Computed values

| Crystal | Symmetry | Case | Functional | Remark | Result |
|---|---|---|---|---|---|
| TiGeSi | Imm2 | - | PBE | - | DOS near EF (about ±0.2 eV) 0.525 states/eV per atom; average Fermi velocity 5.682 10⁵ m/s |
| eta-AuSn4 | Ccce | - | PBE | - | DOS near EF (about ±0.2 eV) 0.454 states/eV per atom |
| SnCuS2 | P4mm | - | rSCAN | doubtful: the k-mesh, or the interpolation on it, may be too coarse | DOS near EF (about ±0.2 eV) 0.366 states/eV per atom |
| SnCuO2 | P4mm | - | PBE+D3 | - | DOS near EF (about ±0.2 eV) 0.332 states/eV per atom; average Fermi velocity 3.937 10⁵ m/s |
| ditantalum carbide (Ta2C) | - | thin (10-10)-oriented layer, approximately 8 Å thick, with V on the outermost Ta sites | r2SCAN | - | DOS near EF (about ±0.2 eV) 0.496 states/eV per atom; spin polarization P close to the Fermi level 28.23 % |
| carborundum (SiC) | P63/mmc | (10-10) slab, d_slab = 7.4 Å | LDA | - | DOS near EF (about ±0.2 eV) 0.401 states/eV per atom |
| Zn | - | (10-10) film, about 11 Å thick, with Mg for the outermost Zn | PBEsol | - | DOS near EF (about ±0.2 eV) 0.322 states/eV per atom |
| HgPBr | Cm | - | LDA | - | DOS near EF (about ±0.2 eV) 0.133 states/eV per atom |
| Ge2SiC | P3m1 | (11-20) slab, d_slab = 5.3 Å | LDA | - | DOS near EF (about ±0.2 eV) 0.651 states/eV per atom |
| NiCu5 | P2/m | - | PBEsol | - | DOS near EF (about ±0.2 eV) 0.448 states/eV per atom |
| TiAlO3 | R3c | (11-20) slab, d_slab = 7.4 Å | PBEsol | - | DOS near EF (about ±0.2 eV) 0.362 states/eV per atom; spin polarization P close to the Fermi level 99.83 %; largest local spin magnetic moment μ_spin 0.732 μB |
| TiNbCN | C2/m | (010) slab, d_slab = 7.7 Å | r2SCAN+rVV10 | - | DOS near EF (about ±0.2 eV) 0.414 states/eV per atom |
| Mo2CoS4 | C2/m | (001) surface, 10.8 Å film | r2SCAN | - | DOS near EF (about ±0.2 eV) 0.716 states/eV per atom |
| β-Sn-type indium monoantimonide | - | (100) slab, d_slab = 8.7 Å | PBEsol | - | DOS near EF (about ±0.2 eV) 0.393 states/eV per atom |
| CoCuGaAs | Pmn21 | (010) surface, 17.3 Å film | r2SCAN | - | DOS near EF (about ±0.2 eV) 0.468 states/eV per atom |
| cobalt disilicide (CoSi2) | - | thin (110)-oriented layer, approximately 10 Å thick, with W on the outermost Co sites | PBE | - | DOS near EF (about ±0.2 eV) 0.491 states/eV per atom |
| TiNbSi2 | Immm | (100) slab, d_slab = 5.4 Å | PW91 | - | DOS near EF (about ±0.2 eV) 0.910 states/eV per atom |
| L10 NiCu | - | - | PBEsol | doubtful | DOS near EF (about ±0.2 eV) 1.088 states/eV per atom |
| ordered Hf0.5Ti0.5Si | P21/m | - | LDA | - | DOS near EF (about ±0.2 eV) 0.269 states/eV per atom |
| β-Sn | I41/amd | (110) surface, 6.2 Å film | LDA (VWN) | doubtful | DOS near EF (about ±0.2 eV) 0.961 states/eV per atom |
| BeNi3Al2 | - | thin (010)-oriented layer, ~12 Å thick ({110} of the parent cubic lattice) | PBE | - | DOS near EF (about ±0.2 eV) 0.499 states/eV per atom |
| NbH | - | (001) film, about 8 Å thick, with Cl for the outermost H | PBEsol | - | DOS near EF (about ±0.2 eV) 1.137 states/eV per atom |
| Y2BiO2 | I4/mmm | (100) slab, d_slab = 9.7 Å | PBE | - | DOS near EF (about ±0.2 eV) 0.198 states/eV per atom |
| tantalum disulphide (TaS2) | R-3m | freestanding sheet, N = 3 layers | PBE+D3(BJ) | - | DOS near EF (about ±0.2 eV) 0.480 states/eV per atom |
| BaNiS2 | P4/nmm | (100) surface, 6.6 Å film | r2SCAN | - | DOS near EF (about ±0.2 eV) 0.749 states/eV per atom |
| molybdenum mononitride (MoN) | P63/mmc | (10-10) slab, d_slab = 7.4 Å | PBEsol | - | DOS near EF (about ±0.2 eV) 0.602 states/eV per atom |
| MnSb4 | C2/m | (110) slab, d_slab = 3.9 Å | PBE | - | DOS near EF (about ±0.2 eV) 0.568 states/eV per atom; spin polarization P close to the Fermi level -19.73 %; largest local spin magnetic moment μ_spin 3.702 μB |
| delta′-LiAl3 | - | (111) slab, d_slab = 16.3 Å | PBE+D3(BJ) | doubtful | DOS near EF (about ±0.2 eV) 0.419 states/eV per atom |
| 3R-CaSi2 | R-3m | (10-11) surface, 6.5 Å film | LDA | - | DOS near EF (about ±0.2 eV) 0.413 states/eV per atom |
| LiNiO2 | I41/amd | - | r2SCAN | - | DOS near EF (about ±0.2 eV) 0.286 states/eV per atom |
| titanium monoaluminide (TiAl) | - | thin (110)-oriented layer, slab thickness ca. 8 Å, Miller indices {100} in the underlying cubic lattice, Pt substitution at the outermost Al positions | r2SCAN | - | DOS near EF (about ±0.2 eV) 0.835 states/eV per atom; spin polarization P close to the Fermi level 5.56 %; largest local spin magnetic moment μ_spin 1.097 μB |
| palladium (Pd) | - | thin (001)-oriented layer, approximately 10 Å thick, with Pt on the outermost Pd sites | PBE | - | DOS near EF (about ±0.2 eV) 2.159 states/eV per atom |